crystal & space group & case & functional & remark & result \\
\hline
ScInN2 & C2/m, monoclinic & - & mBEEF & doubtful & hole conductivity effective mass (directional harmonic mean) 0.611 m_0 \\
Ta4Nb4NiPd3 & I4mm, tetragonal & at 3 GPa & r²SCAN & - & calculated electronic band gap 0.00 eV \\
MgLa2Y & P4mm, tetragonal & - & HSE & - & average DOS within approximately ±0.2 eV of the Fermi level 1.035 states/eV per atom; average Fermi velocity 2.841 10⁵ m/s \\
Al3PAs2 & Imm2, orthorhombic & - & PET-OMAD-S (machine-learned potential) & - & bulk elastic modulus 72 GPa \\
Mg2Pb2SSe3 & P3m1, trigonal & fixed Mg2Hg2SSe3 cell & HSE & - & lowest zone-center optical phonon frequency (negative if imaginary) -37.85 cm^-1 \\
Cs2Li4BiSb & Pmm2 & - & MACE-MPA-0 (machine-learned potential) & - & lowest zone-center optical phonon frequency (negative if imaginary) 32.34 cm^-1 \\
VAu & Cmmm, orthorhombic & - & r²SCAN+SOC & - & V/N 15.2 Å^3/atom \\
AgCd2InSe4 & I-42m & - & GGA-PBEsol & - & enthalpy of formation -0.47 eV/atom \\
Pd3Au & Pmm2, orthorhombic & - & r²SCAN & - & λ 0.413; electronic MFP λe (T = 300 K) 5.707 nm \\
BaCoSO & P2_1/m, monoclinic & - & GGA-PBEsol & - & V/N 17.9 Å^3/atom \\
ZrRhAuZn & I-4m2, tetragonal & - & r²SCAN & - & enthalpy of formation -0.61 eV/atom \\
Pb3SnS4 & Amm2, orthorhombic & - & GW (G₀W₀@PBE) & - & calculated electronic band gap 1.02 eV \\
SiSn & Pmma, orthorhombic & - & MACE-MPA-0 (machine-learned potential) & - & V/N 27.2 Å^3/atom \\
Ta2MnRu & Fm-3m, cubic & - & HSE & - & V/N 14.9 Å^3/atom \\
CuTe2 & Pnnm & - & r²SCAN & - & V/N 25.1 Å^3/atom \\
LaTa2Ge2 & I4/mmm, tetragonal & - & WC & - & average DOS within approximately ±0.2 eV of the Fermi level 0.339 states/eV per atom \\